First-principles data

Crystal & Space group & Case & Theory & Remark & Shortest Si–Se bond length, q = +2 [angstrom] & Si dopant offset from the lattice site at q = +2 [angstrom] & Shortest Si–Se bond length, q = +1 [angstrom] & Si dopant offset from the lattice site at q = +1 [angstrom] & Shortest Si–Se bond length, q = 0 [angstrom] & Si dopant offset from the lattice site at q = 0 [angstrom] \\
\hline
MgZn3Se4 & P-43m & Si on Zn's site, an ordered alloy & DFT (r2SCAN) & this charge state isn't settled & 2.31 & 0.02 & 2.48 & 0.01 & 2.43 & 1.56 \\